First-principles data

Formula, Symmetry, System, Method, Remark, Result
benitoite-type BaSi4O9, -, "Ba_i diffusion, ion charge: 2, path: the easiest", r²SCAN on a learned potential's paths, -, E_m 3.73 eV
Sr0.5Ba0.5WO4, I41/a, random alloy, r2SCAN, -, mixing energy 7.0 meV/atom; mixing enthalpy interaction parameter 0.169 eV per shared site; density ρ 6.34 g/cc; volume expansion relative to Vegard's rule 0.1 %
Y5Tl3, No. 193, "(0001)-oriented surface, terminated by half a plane of Y, with Y3Tl3 beneath", r2SCAN, -, electron work function 3.0 eV
silver thioarsenate (Ag3AsS4), No. 31, "point defect Cl_S, site 4b, x/a = 0.23, y/b = 0.66, z/c = 0.58", r²SCAN with HSE06 band edges, -, E(+1/0) - E_VBM 0.81 eV; donor ionization energy (+1/0) 0.75 eV; acceptor ionization energy (0/−1) 0.87 eV; E_CBM - E(0/−1) 0.69 eV
Li2MgSi, P-43m, Si vacancy, r²SCAN with HSE06 band edges, further charges may be stable, E(+2/+1) - E_VBM 0.42 eV; E_CBM - E(+2/+1) 0.07 eV; E(+1/0) - E_VBM 0.48 eV; donor ionization energy (+1/0) 0.02 eV
La2NCl3, No. 72, "(010)-oriented surface, Cl-terminated, with La beneath", r2SCAN, -, average surface stress (f_xx + f_yy)/2 (positive in tension) 0.9 N/m
BaY2Te4, No. 62, point defect V_Ba, HSE06, -, E(−1/−2) - E_VBM 0.13 eV; E_CBM - E(−1/−2) 1.28 eV
AgCuTiTe3, No. 12, "(40-1)-oriented surface, AgTe-terminated, with Te beneath, from the bulk band edges", HSE06, -, ionization energy 4.9 eV
NbRh2Cu, No. 123, "(001)-oriented surface, NbCu-terminated, with 2 Rh beneath and, on the other side, terminated by 2 Rh, with NbCu beneath", r2SCAN, -, surface energy averaged over both terminations 2.68 J m-2; mean tensile surface stress τ (in-plane average) 3.9 N/m
MgMnGe2O6, No. 15, "(001)-oriented surface, terminated by 2 O, with O beneath, from the bulk band edges", r²SCAN+U, -, electron affinity χ 4.2 eV
Ga7AlO12, P-1, "interstitial Al, in the growth that favours it most", r²SCAN with HSE06 band edges, further charges may be stable, defect formation energy at mid-gap 0.99 eV
orthorhombic MgB12C2, -, "(101)-oriented surface, MgC2-terminated, with 4 B beneath", r2SCAN, -, calculated surface band gap 1.03 eV